Simulation summary

Q: What does PET-OMat-S (machine-learned potential) give for Sc2V2GeSi (space group P4mm) (-1% uniaxial strain along [100])?
A: The volume is 16.9 Å^3/atom.

Task: estimate the GGA-PBEsol result for a freestanding sheet of WSeTe (under an in-plane biaxial strain of -1%).
Answer: calculated direct gap Eg,dir 1.636 eV

Task: estimate the HSE result for Al2In2ScYN6 (space group P3m1) (+1% uniaxial deformation along [0001]).
Answer: calculated direct gap Eg,dir 3.016 eV

Q: What does GW (G₀W₀@PBE) give for ordered Hf0.5Zr0.5S2 (space group P-3m1)?
A: The calculated direct gap Eg,dir is 2.388 eV.

As measured, unstrained ZnSe (F-43m) has a static permittivity of 9.2 (300 K).
Task: estimate the GGA-PBE result for wurtzite ZnSe (space group P63mc) (+2% biaxial strain in the (0001) plane) (remark: doubtful).
Answer: static dielectric constant ε0 11.0

Q: What does DFT-LDA give for LaSc (space group P4/mmm) (-2% biaxial strain in the (001) plane)?
A: The volume is 26.9 Å^3/atom.

When Pd (Fm-3m) is measured, the C44 is 71.7 GPa (single crystal).
Q: What does GGA-PBE give for fcc Pd?
A: The c44 is 63.90 GPa.

Task: estimate the PET-OMat-S (machine-learned potential) result for Ga4PAs2Sb (space group Amm2).
Answer: enthalpy of formation -0.26 eV atom⁻¹

Q: What does PET-OMat-S (machine-learned potential) give for HgCd5S6 (space group P3m1)?
A: The enthalpy of formation is -0.56 eV atom⁻¹.

Task: estimate the GGA-PBE result for cubic NbKO3 (-0.8% uniaxial deformation along [111]).
Answer: electron effective mass m* 0.39 m_e

Task: estimate the optB88-vdW result for MoTaSe4 (space group P-6m2).
Answer: D(E) averaged from about 0.2 eV below to about 0.2 eV above EF 0.439 states/eV per atom

Q: What does GGA-PBEsol give for Nb4VN5 (space group I4/m)?
A: The D(E) averaged from about 0.2 eV below to about 0.2 eV above EF is 0.530 states/eV per atom, the spin polarization near EF is 28.85 % and the highest spin moment of any atom is 1.226 Bohr magnetons.

Task: estimate the GGA-PBE result for Zn2MgO3 (space group Imm2) (+1% uniaxial deformation along [010]).
Answer: volume 12.3 Å^3/atom

Q: What does GGA-PBE give for W2TaTiN4 (space group P2/m) (pressurized to 2.5 GPa)?
A: The D(E) averaged from about 0.2 eV below to about 0.2 eV above EF is 0.536 states/eV per atom.

Q: What does GGA-PBE give for AlMn2As (space group P2_1)?
A: The D(E) averaged from about 0.2 eV below to about 0.2 eV above EF is 0.573 states/eV per atom, the spin polarization near EF is -25.61 % and the highest spin moment of any atom is 2.146 Bohr magnetons.

Q: What does GGA-PBE give for NiCo2VSi2 (space group Pmc2_1)?
A: The net spin moment is 0.32 μ_B/atom.

Task: estimate the GGA-PBEsol result for Ca2ZnGe3H2 (space group Pm) (+1.6% biaxial strain in the (100) plane).
Answer: D(E) averaged from about 0.2 eV below to about 0.2 eV above EF 0.044 states/eV per atom, strain energy 4.125 meV atom⁻¹ and average in-plane stress (σxx + σyy)/2 (tensile > 0) 2.262 GPa

Task: estimate the rVV10 result for PbGeO2 (space group P4/nmm).
Answer: B0 39 GPa

Task: estimate the GGA-PBEsol result for PbSi5Ge4C2 (space group Cm) (biaxially strained by +1% in the (001) plane).
Answer: volume 18.8 Å^3/atom

Q: What does revPBE give for rutile TiO2 (space group P4_2/mnm) (biaxially strained by +1% in the (001) plane)?
A: The strain energy is 2.015 meV atom⁻¹ and the average in-plane stress (σxx + σyy)/2 (tensile > 0) is 2.927 GPa.

Task: estimate the GGA-PBEsol result for HgCdSTe (space group P3m1).
Answer: length of lattice vector a 4.355 Å, length of lattice vector c 7.168 Å, volumetric mass density 6.667 g/cm^3, ⟨dNN⟩ 2.614 Å, minimum distance from Te to its nearest neighbors 2.764 Å and longest Te bond length in the first coordination shell 2.817 Å

Q: What does GGA-PBE give for NiPdPtFe (space group Cmmm) (biaxially strained by +0.75% in the (001) plane)?
A: The volume is 13.8 Å^3/atom.

Task: estimate the GGA-PBE result for AlIn4P3As2 (space group R3m) (biaxially strained by -2.4% in the (0001) plane).
Answer: ε⊥ (normal to the (0001) plane) 1.342 %

Task: estimate the GGA-PBEsol result for AlYO3 (space group R-3c) (+1% biaxial strain parallel to (0001), zero out-of-plane strain).
Answer: ⟨dNN⟩ 1.971 Å, minimum distance from Al to its nearest neighbors 1.903 Å and longest Al bond length in the first coordination shell 1.903 Å